Calculated properties

Calculations on the neutral argon interstitial in BaPt$_4$Pd$_8$ (C2/m) (simulation box of 26 atoms) with DFT-PBEsol yield a density of states within about 0.4 eV of the Fermi level of 1.107 states/eV per atom.
With SOGGA11, we obtain for scandium incorporated on the copper sublattice in PtCu$_3$ (Pm$\bar{3}$m) (sublattice concentration 1/24) a density of states within about 0.4 eV of the Fermi level of 0.384 states/eV per atom.
With DFT (LDA), we obtain for Hf2TiNi (P4/mmm) a density of states within about 0.4 eV of the Fermi level of 1.085 states/eV per atom.
Calculations on FeCo$_4$Ni$_7$ (P$\bar{1}$) with DFT-r2SCAN yield a density of states within about 0.4 eV of the Fermi level of 0.833 states/eV per atom, a spin polarisation near the Fermi level of -67.53 % and a largest spin moment on one atom of 3.079 μB.
Calculations on Cd substituting for Hg in HgGeSe (P3m1) (1 in 9) with rVV10 yield a density of states within about 0.4 eV of the Fermi level of 0.217 states/eV per atom.
With DFT-HSE06, we obtain for the neutral hydrogen interstitial in ZrTiTa$_2$Si$_8$ (Amm2) (simulation box of 36 atoms) a density of states within about 0.4 eV of the Fermi level of 0.347 states/eV per atom.
With DFT-r2SCAN, we obtain for V$_6$AlN (R$\bar{3}$) a density of states within about 0.4 eV of the Fermi level of 0.890 states/eV per atom.
With DFT-PBEsol, we obtain for Zr substituting for V in Cu3V2O8 (P-1) (1 in 4) (remark: doubtful: the cells may be in different spin or electronic states, so their differences needn't come from the stated change) a density of states within about 0.4 eV of the Fermi level of 0.335 states/eV per atom and a largest spin moment on one atom of 0.557 μB.
Calculations on Pb substituting for Si in SrAuSi (P-6m2) (1 in 8) with DFT-r2SCAN yield a density of states within about 0.4 eV of the Fermi level of 0.503 states/eV per atom.
Calculations on chlorine incorporated on the phosphorus sublattice in SrPdP (I4$_1$md) (sublattice concentration 1/10) with DFT-r2SCAN yield a density of states within about 0.4 eV of the Fermi level of 0.398 states/eV per atom.
Calculations on the neutral hydrogen interstitial in PdPtSb$_2$ (P$\bar{3}$m1) (simulation box of 36 atoms) with DFT-r2SCAN yield a density of states within about 0.4 eV of the Fermi level of 0.456 states/eV per atom.
With DFT-PBEsol, we obtain for Sb substituting for As in Zr5Pb3As (P63/mcm) (1 in 4) a density of states within about 0.4 eV of the Fermi level of 0.512 states/eV per atom.